Calculated properties

Within transition-state theory on HSE06-D3(BJ)//r²SCAN+rVV10, the reaction O-H* + AlH3(NMe3) → O-AlH2(NMe3)* + H2 (AlH3(NMe3) = trihydrido(trimethylamine)aluminium) at a full inhibitor layer of (dimethylamino)trimethylsilane (bound by SiMe3(NMe2) + H* → SiC3H9* + C2H7N; 2.8 per nm²), less one molecule per cell, on amorphous SiO2 surface with an OH density of 4.1 nm⁻² (10 Pa gas pressure, 1.45 nm² cell) (remark: not checked against measurements; one patch of a glass that a learned potential made; the slab has a lower form; with estimated vibrations) is found to have a log10 of the net rate per site in s⁻¹, ignoring competing reactions (150 °C) of -3.8, a log10 of the net rate per site in s⁻¹, ignoring competing reactions (250 °C) of -3.2 and a log10 of the net rate per site in s⁻¹, ignoring competing reactions (350 °C) of -2.9. The reaction TiCl4 → TiCl3* + Cl* at a full inhibitor layer of acetylacetone (enol) (bound by Hacac → C5H7O2* + ½ H2; 3.4 per nm²), less one molecule per cell, on pristine (100) surface of TiN (10 Pa gas pressure, 1.78 nm² cell) was studied in transition-state theory on r²SCAN+rVV10 (remark: not checked against measurements; from a constrained structure, not a true saddle; the rate leaves out the wait in a deeper state, so may be far too fast; the top may be a constrained point on the way into the layer; with estimated vibrations), where its log10 of the reverse rate constant in s⁻¹ (250 °C) equals -10.2. Within RPBE//r²SCAN+rVV10, the reaction C8H20NSi* → CH2* + C7H18NSi* at a full inhibitor layer of butyl(dimethylamino)dimethylsilane (bound by SiMe2(nBu)(NMe2) → SiC8H20N* + ½ H2; 2.0 per nm²) on bare (110) face of tungsten (1.48 nm² surface unit cell) (remark: r2SCAN+rVV10 missed its lab check on layers' densities and losses) is found to have an activation barrier of 0.25 eV. Within transition-state theory on r²SCAN+rVV10, tetrakis(dimethylamido)hafnium adsorbed on a full inhibitor layer of FC6H4NH2 (bound by FC6H4NH2 + OH* → C6H5NF* + H2O; 3.3 per nm²) on amorphous HfO2 surface with an OH density of 6.7 nm⁻² (10 Pa gas pressure, 1.19 nm² cell) (remark: not checked against measurements; one patch of a glass that a learned potential made; with estimated vibrations) is found to have a log10 of the equilibrium fractional coverage by the intact molecule, ignoring reactions (250 °C) of -7.8. Within rev-vdW-DF2//r²SCAN+rVV10, the reaction RuCp2 → C10H9Ru* + H* (by C-H scission; RuCp2 = bis(cyclopentadienyl)ruthenium) on Ru(0001) with 1 ML of H in fcc hollow sites (1.01 nm² surface unit cell) (remark: r2SCAN+rVV10 missed its lab check on barriers) is found to have an activation barrier (from the adsorbed state) of 1.46 eV and a transition-state energy (relative to the separated reactants) of 0.95 eV. Within transition-state theory on r²SCAN+rVV10, the reaction [C6H6N]* + AlEt3 → Et* + [C6H6N]AlEt2 (AlEt3 = triethylaluminium) at a full inhibitor layer of aniline (bound by aniline → C6H6N* + ½ H2; 5.4 per nm²), less one molecule per cell, on bare (111) face of copper (10 Pa gas pressure, 1.48 nm² cell) (remark: not checked against measurements; a lower path may exist; from a constrained structure, not a true saddle; the final products' energy is unknown; with estimated vibrations) is found to have a log10 of the net rate per site in s⁻¹, ignoring competing reactions (150 °C) of -23.2, a log10 of the net rate per site in s⁻¹, ignoring competing reactions (250 °C) of -19.1 and a log10 of the net rate per site in s⁻¹, ignoring competing reactions (350 °C) of -16.3.